Formula  Space group  Case  Functional  Remark  Result
TiNb2Zn6(10-10) slab  P6/mmm, #191  12.6 Å thick layer  PBEsol  -  work function 4.8 eV
Ti5GeSi2  Fmmm, #69  neutral nitrogen at an interstitial site (N_i), supercell size: 32 atoms, reference: pure elements  r²SCAN  -  formation energy -1.3 eV
Ta10Nb  -  film, in (001) orientation,, ≈7-Å-thick layer, film plane {510} in the underlying cubic frame, outermost Ta exchanged for V  PBEsol  -  work function 3.8 eV
NbVIr6  P-6m2, #187  -  HSE06  -  volume 14 Å³ per atom
ordered Mg0.5Zn0.5S0.625Se0.375  P3m1, #156  neutral selenium vacancy (V_Se) (site 3 of 3), supercell size: 48 atoms, reference: pure elements  HSE06  doubtful: it includes the strain energy of another functional's geometry  formation energy 3.8 eV
Nb  Im-3m  Ru substituting for Nb, 1 in 32  HSE12s  -  density of states within about 0.4 eV of the Fermi level 1.169 states/eV per atom
ordered Rb0.5Li0.5AgBr2  I222, #23  neutral silver antisite on the rubidium site (Ag_Rb), supercell size: 32 atoms, reference: pure elements  MS0  doubtful: it includes the strain energy of another functional's geometry  formation energy 4.2 eV
ZnSnAsSb  Cc, #9  tin-site lead (Pb_Sn), 1 out of 8  r²SCAN  -  lattice constant a 8.635 Å; lattice constant b 8.647 Å; lattice constant c 7.465 Å; mean distance from the doped site to its 4 nearest neighbours 2.809 Å; change in volume per atom 0.699 %